Simulation summary

cubic AlRu (Pm-3m, no. 221), freestanding 2.95 nm (110) film, slab of 14 atomic layers, ordered O adlayer (7.9 atoms/nm²) on the top surface | RPBE on rescaled r²SCAN geometries (remark: this method missed its lab check on elements' work functions) | average work function of the top and bottom surfaces: 5.09 eV
SiI2CH3* → SiICH3* + I* step on the Si-terminated PtSi(011) slab (axes b < a < c) | RPBE//rev-vdW-DF2 (remark: not checked against measurements) | ΔE of reaction with adsorbates at infinite separation: -0.24 eV
cubic Al2MgO4 (Fd-3m, no. 227), decohesion between adjacent (100) planes, spinel structure, a corrugated cut whose sides interlock by 0.22 Å, with O outermost on both sides | r²SCAN+rVV10 on r²SCAN geometries (remark: not checked against measurements; the slab may have begun to change phase, so it may depend on the thickness) | relaxed W_sep (1×1 cell, total for the two surfaces): 4.66 J/m^2
MoH2Cp adsorbed on Mo(111) | r²SCAN+rVV10//rev-vdW-DF2 (remark: the same calculation in rev-vdW-DF2 missed its lab check) | ΔE_f (vs. Mo(s), CH4(g), H2(g)): 2.74 eV
anti-rutile Ti2N, (110) single crystal, transport along [001], fully diffuse surface scattering (p = 0) | r²SCAN + a Boltzmann size-effect model (remark: not checked against measurements; its bulk resistivity comes from a calculation that missed its lab check) | thin-film resistivity at 295 K and 5 nm thickness: 17.5 micro-ohm cm | thin-film resistivity at 295 K and 10 nm thickness: 15.1 micro-ohm cm | thin-film resistivity at 295 K and 20 nm thickness: 14.0 micro-ohm cm
gaseous GeH2Cl2, name: dichlorogermane | B2GP-PLYP-D3(BJ)//ωB97X-D3(BJ) | vertical ionization potential: 11.39 eV
Si3N4 on Si(001), Si atom (bonded to 4 N at 1.67 to 1.76 Å; 2.2 Å from the defect's centre; 1.7 Å into the amorphous Si3N4 from the interface) at an N dangling bond (backed by two Si) with added F (charge 0; at the interface) in a stack | HSE06 ΔSCF (remark: atoms' shifts narrowly missed their lab check; one small model of the interface; the frozen core made Si's shifts 12% too large in test molecules; includes this model's interface dipole) | Si 2p binding energy shift with respect to the average in the interior of defect-free silicon: 2.86 eV
free-electron attachment to vapor-phase BH(AsH3) releasing one hydrogen atom and leaving B(AsH3)⁻ as a loosely bound adduct of its fragments | r²SCAN-D4//ωB97X-D3(BJ) (remark: not checked against measurements; a ground state's spin is unsure; a species has a lower, rearranged form; the neutral has a lower form) | 0 K thermochemical threshold energy: 2.77 eV
Si, gold interstitial (Au_i), total spin moment of 1 μB in the 0 charge state and 0 μB in the -1 charge state, with a metastable structure in the -1 charge state | HISS (remark: one charge is never the lowest (negative U)) | offset ΔQ of the potential energy curve minima for charge states 0 and -1: 0.23 amu^½ Å | maximum atomic displacement between charge states 0 and -1: 0.01 Å
non-crystalline In–Ga–Zn oxide with [In]:[Ga]:[Zn] = 1:4:1, In atom (bonded to 6 O at 2.14 to 2.27 Å), quenched sample no. 1, free of defects | DFT (r2SCAN) (remark: such values missed their lab check, which had only other elements; a learned potential made the glass) | C_Q (e²qQ/h) of ¹¹⁵In: 93 MHz | EFG asymmetry parameter η: 0.35
Ru (0001), bare, HfCl4 adsorbed on a full inhibitor layer of butanethiol (bound by BuSH → C4H9S* + ½ H2; 5.7 per nm²), surface cell area 1.57 nm² | optB88-vdW//r²SCAN+rVV10 (remark: not checked against measurements) | E_ads of the molecule (negative = bound): -0.48 eV
c-BAs, fluorine interstitial (F_i), defect charge -1, carrier-phonon scattering not included | r²SCAN + T-matrix and Boltzmann transport (remark: this method missed its lab check on dopants that give free carriers) | defect concentration n_d that lowers κ_L by 10% at 300 K: 1.4e+18 per cm³ | defect concentration n_d that lowers κ_L by 50% at 300 K: 1.6e+19 per cm³
β-SiC, lithium interstitial (Li_i), q = +1 | DFT (r2SCAN) | Li–C distance to the 4 nearest C neighbors: 1.89 Å | Li–C bond-stretching stiffness for each of the 4 C atoms closest to Li: 5.1 eV/Å² | Li–Si distance to the 6 nearest Si neighbors: 2.26 Å | Li–Si bond-stretching stiffness for each of the 6 Si atoms closest to Li: 4.9 eV/Å²
ZnO, pair made of substitutional fluorine on the oxygen site and substitutional lithium on the zinc site (F_O–Li_Zn), charge 0, atom: O with 1 Li at 1.93 Å and 3 Zn at 1.93 to 1.94 Å, 1.9 Å from the defect | DFT (r2SCAN) | net Bader charge on O in the ground state: -1.30 e | Bader charge difference Δq of O (defective minus pristine crystal): -0.03 e
aqueous half-reaction [RuO2F3(H2O)]⁻ + 2 H⁺ + 2 e⁻ ⇌ [RuF3(OH)2(H2O)]⁻ | LC-ωPBE-D3(BJ)/SMD//B3LYP-D4 with no outer waters (remark: the same calculation in ωB97M-V/SMD missed its lab check; the method's mean absolute error on like measurements is 0.44 V) | E° vs SHE: 1.46 V
amorphous InGaZnO4 generated with a cooling rate of 270 K/ps, O atom (neighbours Zn at 1.91 Å (which has 3 O), In at 2.00 Å (4 O), In at 2.13 Å (5 O); 2.77 Å from the defect) at an O vacancy holding one H (charge +1; as H on metal; the missing O was bonded to 1 In, 1 Ga and 2 Zn; nearest metals Ga at 1.9 Å, Zn at 2.4 Å, Zn at 2.5 Å, In at 2.8 Å and Ga at 3.3 Å) | HSE06 ΔSCF on r²SCAN geometries (remark: not checked against measurements; a learned potential made the glass; without the cell's charged background, about 0.2 eV higher per unit of positive charge) | O 1s core-level shift (CLS) from the mean O binding energy in the pristine film: -0.01 eV